Calculated properties

Formula  Symmetry  Case  Functional  Remark  ΔE_sub [eV]
SrCuGe  No. 129  Ni(Cu), sublattice concentration 1/8  GGA-PBEsol  -  -0.2
modified spinel magnesium orthosilicate  -  Na(Mg) (site 1 of 3), sublattice concentration 1/8  r²SCAN  -  4.8
Ba2PtSi  No. 38  Ge(Si), sublattice concentration 1/8  PET-OMat-S (machine-learned potential)  -  -0.1
In2Si2O7 (indium disilicate)  No. 12  Se(In), sublattice concentration 1/6  HSE  doubtful: it includes the strain energy of another functional's geometry  5.8
HoCoIn5  No. 123  Ni(Co), sublattice concentration 1/4  SevenNet-l3i5 (machine-learned potential)  -  -0.2
HfSn4SSe9  -  P substituting for Se (site 2 of 9) in a sheet, 1 in 18  GGA-PBEsol  -  2.1
Zr6TiC7  C2/m  Hf substituting for Zr (site 1 of 3), 1 in 18  HSE  -  -0.1
SiC2N4  No. 224  Li(C), sublattice concentration 1/16  r²SCAN  -  4.6
AgCuAsO4  I-4  Pb substituting for Ag, 1 in 4  GGA-PBEsol  -  -1.8
Mo6SnSe8 Chevrel phase  -  Sb(Sn), sublattice concentration 1/4  r²SCAN  -  0.9
Ca2PtAu  No. 38  Cu(Pt), sublattice concentration 1/6  GGA-PBEsol  -  1.2
RbKFe2Se4  No. 5  Ni(Fe) (site 2 of 2), sublattice concentration 1/8  HSE  -  1.1
Ba8Bi5Te  No. 82  Sb(Bi) (site 2 of 2), sublattice concentration 1/10  PET-OMat-S (machine-learned potential)  -  -0.3
NiSi2  Fm-3m  Ta substituting for Ni, 1 in 8  r²SCAN  -  3.1
TiMo3Si2C6  No. 156  substitutional vanadium impurity at the titanium site, sublattice concentration 1/4  r²SCAN  -  0.6
Ta5VSn2  No. 115  Mo(V), sublattice concentration 1/4  LDA  doubtful: it includes the strain energy of another functional's geometry  -0.3